With PBEsol ΔSCF on r2SCAN+rVV10 geometries, we obtain for a surface Ti atom (bonded to 8 Si, and to I of the adsorbate; 0.1 Å above the adsorbate-free surface's top heavy atom; one of 2 alike) beside reacted SiH2I2 (split into SiH2 (on Si and Ti) and 2 × I (on Ti)) on clean (001)-oriented C54 TiSi2 surface (adsorbate coverage of 0.64 per nm²) (remark: its lab check passed, but had no case like this; the thin slab distorts; the surface is metastable, as it has a lower form; its calibration, in a metal, may not carry over; other products may be lower) a Ti 2p3/2 BE (vs. EF, one-point calibration to experiment) of 454.01 eV.
With PBEsol ΔSCF on r2SCAN+rVV10 geometries, we obtain for a surface Ti atom (bonded to 5 N, and to N of the adsorbate; 0.1 Å above the adsorbate-free surface's top heavy atom) beside intact adsorbed pyridine on clean TiN(100) (adsorbate coverage of 0.86 per nm²) (remark: its lab check passed, but had no case like this; its calibration, in a metal, may not carry over) a Ti 2p3/2 BE (vs. EF, one-point calibration to experiment) of 455.05 eV.